Computed values

[r2SCAN meta-GGA] Ti2HfN2 (R-3m, no. 166): density = 8.28 g/cm3, decomposition energy (negative if stable) = 63 meV per atom, cohesive energy = 6.67 eV atom⁻¹, D(EF) = 0.32 per eV per atom
[r2SCAN+rVV10] ordered Mg0.5Cd0.5SnAs2(121) surface (I-4, no. 82): surface energy per unit area = 0.80 J/m2
[DD-r2SCANH with spin-orbit coupling] ScAgBa2O4 (P4/mmm, no. 123): calculated bandgap = 3.83 eV
[r2SCAN meta-GGA] Mn23Lu6 (Fm-3m, no. 225): formation energy = -0.11 eV atom⁻¹
[r2SCAN+rVV10] TiMg6O8 (Fm-3m, no. 225): G = 112 GPa, Young's modulus = 268 GPa
[r2SCAN meta-GGA] Sb3Te2(0001) surface (P-3m1, no. 164): surface energy per unit area = 0.07 J/m2
[r2SCAN meta-GGA] Cu2SiTe2Se (Cmc21): formation energy = -0.16 eV atom⁻¹
[HSE06 hybrid DFT] SnKAs (P63mc, no. 186): calculated smallest direct gap = 0.92 eV
[r2SCAN meta-GGA] Hf4NiIr (I422), (101) surface: surface energy per unit area = 2.02 J/m2
[r2SCAN+rVV10] In2GeSe (I-42d, no. 122): lattice thermal conductivity κa at 300 K from r2SCAN BTE calculations = 6.53 W/mK, lattice thermal conductivity along the b axis at 300 K (BTE, r2SCAN) = 6.53 W/mK, κL along c at 300 K (r2SCAN-BTE) = 6.21 W/mK, MFP below which phonons contribute 50% of κ_lat at 300 K (r²SCAN, BTE) = 119.3 nm, r2SCAN-BTE orientationally averaged lattice thermal conductivity at 300 K in the isotopically pure limit = 6.48 W/mK, Γ_4ph/Γ_total of heat-carrying phonons at 300 K (r2SCAN, BTE) = 18.0 %
[BSE on r2SCAN] Ho2CCl2 (R-3m): Cl K-edge linear dichroism = 0.06 Mb, E_CBM − E_peak for the first Cl K-edge XANES peak (BSE) = -3.3 eV
[r2SCAN meta-GGA] Li2BeSiS4 (I-4), (112) surface: surface energy per unit area = 0.58 J/m2
[r2SCAN+rVV10] In5P3S3 (Pmm2, no. 25): density = 4.39 g/cm3, decomposition energy (negative if stable) = 42 meV per atom, cohesive energy = 3.51 eV atom⁻¹
[strained cells' levels (r2SCAN, without spin-orbit coupling)] GaScS3 (Cmc21, no. 36): deformation potential Ξ of the conduction band = 0.8 eV
[r2SCAN meta-GGA] tephroite (Mn2SiO4): G = 51 GPa, Young's modulus = 135 GPa [experiment: shear modulus 54.6 GPa (olivine, single crystal, 298 K, Hill average of single-crystal constants, resonance)]
[r2SCAN meta-GGA] Sr2Pd7ZnP3 (I-4m2): G = 44 GPa, Young's modulus = 118 GPa
[r2SCAN meta-GGA] AlKTe2 (I4/mcm, no. 140): lattice contribution to the thermal conductivity at 300 K, maximized over direction (Boltzmann equation, r2SCAN functional) = 3.85 W/mK, κL(isotopically pure)/κL(natural) − 1 (r2SCAN, 300 K) = 1.19 %
[r2SCAN+rVV10] GaBaGe(11-28) surface (P63/mmc, no. 194): surface energy per unit area = 0.77 J/m2
[r2SCAN meta-GGA] Ta2ZrC2 (Immm, no. 71): V/N = 13.9 A^3/atom
[an optimally tuned hybrid (PBE-based, with a spin-orbit correction)] LuAuO2 (R-3m): min. direct gap minus Eg (optimally tuned hybrid DFT) = 0.00 eV
[r2SCAN, intrinsic part, bands filled at 300 K] Sb3Te2S2 (C2/m, no. 12): r²SCAN intrinsic SHC for a spin current polarized along its flow direction = 275 ħ/e S/cm, intrinsic spin Hall conductivity calculated with r²SCAN = -66 ħ/e S/cm
[r2SCAN meta-GGA] Zn3Sr4Si5(10-11) surface (P63/mmc, no. 194): surface energy per unit area = 0.87 J/m2
[strained cells' levels (r2SCAN, without spin-orbit coupling)] CaZn2P2 (P-3m1), temperature: 600, bands: hse06, carriers: holes, doping: 19: hole deformation potential = 2.4 eV
[r2SCAN meta-GGA] Ti3VC3N (R3m): density = 5.27 g/cm3, decomposition energy (negative if stable) = 23 meV per atom, cohesive energy = 6.92 eV atom⁻¹, D(EF) = 0.31 per eV per atom